formula; space group; method; states at the Fermi level [per eV per atom]
orthorhombic Sc₃YP₄; #65; r2SCAN; 0.099